First-principles data

With GGA-PBEsol, we obtain for AuCoInZr₂ (Cmmm, No. 65) (remark: doubtful: the k-mesh, or the interpolation on it, may be too coarse) a density of states within about 0.2 eV of the Fermi level of 0.557 states/eV per atom.

With GGA-PBE, we obtain for Si2CGe (P-4m2) (-2% biaxial strain in the (001) plane) a density of states within about 0.2 eV of the Fermi level of 0.238 states/eV per atom and a mean in-plane stress, positive in tension of -4.060 GPa.